DFT results

| Crystal | Case | Theory | Remark | Quadrupole coupling constant C_Q of ¹¹⁵In [MHz] |
|---|---|---|---|---|
| low-density a-InGaZnO₄ (ρ = 5.53 g/cm³) | In atom (bonded to 6 O; 3.94 Å from the defect) at an O vacancy (charge +2; the missing O was bonded to 3 In and 1 Ga; nearest metals Ga at 2.1 Å, In at 2.3 Å, In at 2.6 Å, In at 2.6 Å and Ga at 3.3 Å) | LAK on r2SCAN geometries | such values missed their lab check, which had only other elements; a learned potential made the glass; includes a lasting rearrangement of the glass | 130 |